{"formula": "InSe3", "sg": "P1, no. 1", "xc": "r2SCAN", "powder SHG coefficient [pm/V]": 50.8, "maximum SHG coefficient d for parallel pump and harmonic polarizations [pm/V]": 95.2, "nonlinear optical Miller delta δ_M [pm/V]": 0.142}
{"formula": "La6ZnGe2S14", "sg": "P3, no. 143", "xc": "r2SCAN", "powder SHG coefficient [pm/V]": 4.35, "maximum SHG coefficient d for parallel pump and harmonic polarizations [pm/V]": 5.36, "nonlinear optical Miller delta δ_M [pm/V]": 0.026}
{"formula": "BaAgAuF6", "sg": "C2", "xc": "r2SCAN", "powder SHG coefficient [pm/V]": 4.77, "maximum SHG coefficient d for parallel pump and harmonic polarizations [pm/V]": 7.72, "nonlinear optical Miller delta δ_M [pm/V]": 0.158}
{"formula": "Ba2AlSbSe5", "sg": "Cmc21", "xc": "r2SCAN", "powder SHG coefficient [pm/V]": 9.56, "maximum SHG coefficient d for parallel pump and harmonic polarizations [pm/V]": 12.4, "nonlinear optical Miller delta δ_M [pm/V]": 0.043}